Computed values

compound & symmetry & case & functional & remark & result \\
\hline
lanthanum copper fluoride LaCu2F6 & C2/m, no. 12 & (110) slab, d_slab = 11.1 Å & WC & doubtful: it includes the strain energy of another functional's geometry & surface energy 0.33 J/m2 \\
magnesium nickel phosphide MgNiP & P6_3/mmc, no. 194 & S(P), substituted fraction x = 1/8 & TPSS & doubtful: it includes the strain energy of another functional's geometry & substitution energy -0.34 eV \\
hexagonal HgO & - & Ta(Hg), doped with 8.33% tantalum & r2SCAN+rVV10 & - & mean distance from the doped site to its 2 nearest neighbours 1.855 Å; change in volume per atom 5.604 % \\
Nb2Pt9Au & P4/mmm & neutral Pt-on-Nb antisite, 24-atom cell, from the pure elements & PET-OMAD-S (machine-learned potential) & - & formation energy 2.59 eV \\
beryllium zinc sulfide BeZnS2 & Cm, no. 8 & (11-20) slab, d_slab = 5.4 Å & HSEsol & - & ionization energy 6.96 eV \\
NaZnSO4F & C2/c, no. 15 & V(S)^×, relative to the pure elements, supercell of 32 atoms & r2SCAN+D4 & - & formation energy 14.27 eV \\
HgGaTeI & - & sheet & BLYP & - & computed widest gap near the Fermi level 0.953 eV; computed gap between filled and empty levels 0.953 eV \\
Hf5CN4(110) & C2/m, no. 12 & d_slab = 6.0 Å & SevenNet-l3i5 (machine-learned potential) & - & surface energy 2.31 J/m2 \\
BaSi2TeO8 & C2/m, no. 12 & Bi(Si), substituted fraction x = 1/6 & PBEsol+D3(BJ) & doubtful: differences from other cells or methods may come from unequal k-meshes, smearings or other settings & largest spin moment on one atom 0.330 μB \\
calcium fluoride CaF2 & Fm-3m, no. 225 & Cu(Ca), substituted fraction x = 1/8 & DFT (PBEsol) & - & computed gap between filled and empty levels 0.707 eV \\
Mg6LaCu2 & P4/mmm & neutral Mg-on-La antisite, 72-atom cell, from the pure elements & r2SCAN+D3(BJ)-ATM & - & formation energy 1.46 eV \\
intermetallic Ca2MgCu2 & P-3m1, no. 164 & V(Cu)^×, relative to the pure elements, supercell of 30 atoms & PET-MAD-S 1.6 (machine-learned potential) & - & formation energy 0.28 eV \\